extra H atom at an interstitial site near the amorphous SiO2/amorphous InGaZnO4 interface, within amorphous InGaZnO4, 1.9 Å off interface 2, attached to 1 O in charge state q = +1, to 1 Zn in charge state q = -1 by HSE06 (remark: one site in one model; a metastable level; the glass itself may hold the carrier; the H stays a proton, with its electrons on the stack's own atoms; this method missed its lab check; includes rebonding) -> vertical level above valence band of amorphous InGaZnO4 (charge -1 to 0) 0.35 eV, relaxation energy after the vertical transition (charge -1 to 0) 2.27 eV, mass-weighted displacement ΔQ between the charge states (0/-1) 10.5 amu^½ Å